Within r2SCAN, a neutral N_i center in Nb8Ta (I4/mmm) (27-atom cell) is found to have a largest displacement of a host atom of 0.388 Å.

A neutral H_i center in Ga3PdSr2 (P-6m2) (24-atom cell) was studied in r2SCAN, where its largest displacement of a host atom equals 0.101 Å.

A neutral La_i center in BiLa2Te (I4_1/amd) (32-atom cell) was studied in r2SCAN, where its largest displacement of a host atom equals 0.348 Å.

A neutral O interstitial in LaAu2Ge2 (P4/nmm) (40-atom cell) was studied in r2SCAN, where its largest displacement of a host atom equals 0.687 Å.

A neutral Zn_i center in Zn2CaNa2O4 (C2/m) (27-atom cell) was studied in r2SCAN, where its largest displacement of a host atom equals 1.055 Å.

Within r2SCAN, a neutral N_i center in AgPd3 (Cmmm) (32-atom cell) is found to have a largest displacement of a host atom of 0.183 Å.

A neutral Ir_i center in Ga4AgIr3La2 (P-4m2) (30-atom cell) was studied in r2SCAN, where its largest displacement of a host atom equals 0.504 Å.

Within r2SCAN, a neutral Va_Sb center (next to 2 B) in InB4Sb5 (Cm) (30-atom cell) is found to have a largest displacement of a host atom of 0.667 Å.